Simulation summary

r2SCAN meta-GGA predicts that the (0 1 0) surface of Pd7In3 (C2/m) (8.2 Å thick) has an average nearest-neighbour interatomic distance of 2.727 Å, an extent of the slab's atomic coordinates along the surface normal of 6.395 Å and a shortest interatomic distance of 2.671 Å. r2SCAN meta-GGA gives the (1 1 0) surface of YScAgCu (F-43m) (9.7 Å thick) an average nearest-neighbour interatomic distance of 2.756 Å, an extent of the slab's atomic coordinates along the surface normal of 7.951 Å and a shortest interatomic distance of 2.713 Å. DFT (PBEsol) gives the (0 0 1) surface of AgCuO2 (P21/c) (7.2 Å thick) an average nearest-neighbour interatomic distance of 1.902 Å, an extent of the slab's atomic coordinates along the surface normal of 6.073 Å and a shortest interatomic distance of 1.807 Å. HSE06+D3 predicts that an atomically thin sheet of ZnB2C8N8 (P-3m1) (2L) has an average nearest-neighbour interatomic distance of 1.244 Å, a thickness between the outermost atoms of 16.03 Å and an average interlayer spacing of 6.173 Å. r2SCAN meta-GGA gives the (1 1 0) surface of SrB6 (Pm-3m) (14.8 Å thick) an average nearest-neighbour interatomic distance of 1.881 Å, an extent of the slab's atomic coordinates along the surface normal of 13.54 Å and a shortest interatomic distance of 1.609 Å. r2SCAN meta-GGA gives the (1 0 0) surface of RuB2 (Pmmn) (10.0 Å thick) an average nearest-neighbour interatomic distance of 1.898 Å, an extent of the slab's atomic coordinates along the surface normal of 8.467 Å and a shortest interatomic distance of 1.710 Å. r2SCAN meta-GGA predicts that the (1 0 0) surface of AgSn5Sb4 (I4/mmm) (12.0 Å thick) has an average nearest-neighbour interatomic distance of 2.912 Å, an extent of the slab's atomic coordinates along the surface normal of 10.21 Å and a shortest interatomic distance of 2.763 Å. r2SCAN meta-GGA predicts that the (10-11) surface of Ag2CuAl2 (R-3m) (9.9 Å thick) has an average nearest-neighbour interatomic distance of 2.528 Å, an extent of the slab's atomic coordinates along the surface normal of 8.912 Å and a shortest interatomic distance of 2.432 Å. DFT (PBEsol) gives a (101) slab of Ru2PtAl3 (film thickness ~11 Å, {310}-oriented with respect to the parent cubic axes, Si in place of the outermost Al) an average nearest-neighbour interatomic distance of 2.485 Å, a thickness between the outermost atoms of 10.16 Å and a dNN between a substituted site and the rest of the film of 2.356 Å. DFT (PBEsol) gives a (100) slab of Ni3Ge (~9 Å thick, outermost Ni replaced by Pd) an average nearest-neighbour interatomic distance of 2.442 Å, a thickness between the outermost atoms of 7.650 Å and a dNN between a substituted site and the rest of the film of 2.362 Å. r2SCAN meta-GGA gives the (11-20) surface of MAX-phase V2GaC (7.3 Å thick) an average nearest-neighbour interatomic distance of 2.123 Å, an extent of the slab's atomic coordinates along the surface normal of 5.975 Å and a shortest interatomic distance of 1.908 Å. r2SCAN meta-GGA predicts that the (1 0 0) surface of Ti3GaN (P4/mbm) (14.1 Å thick) has an average nearest-neighbour interatomic distance of 2.151 Å, an extent of the slab's atomic coordinates along the surface normal of 13.27 Å and a shortest interatomic distance of 1.866 Å. DFT (PBEsol) gives the (1 0 0) surface of Ba2Cu3Se2O2 (I4/mmm) (8.0 Å thick) an average nearest-neighbour interatomic distance of 2.285 Å, an extent of the slab's atomic coordinates along the surface normal of 7.097 Å and a shortest interatomic distance of 1.932 Å. DFT (PBEsol) predicts that the (0 1 0) surface of Zr2CrN3 (Immm) (6.7 Å thick) has an average nearest-neighbour interatomic distance of 2.147 Å, an extent of the slab's atomic coordinates along the surface normal of 4.569 Å and a shortest interatomic distance of 2.118 Å. r2SCAN meta-GGA predicts that the (1 1 0) surface of Hf5Pd3 (P4/mmm) (6.9 Å thick) has an average nearest-neighbour interatomic distance of 2.768 Å, an extent of the slab's atomic coordinates along the surface normal of 4.938 Å and a shortest interatomic distance of 2.700 Å. r2SCAN meta-GGA gives the (0 0 1) surface of Cs2PaF7 (C2/c) (13.9 Å thick) an average nearest-neighbour interatomic distance of 2.342 Å, an extent of the slab's atomic coordinates along the surface normal of 13.70 Å and a shortest interatomic distance of 2.120 Å.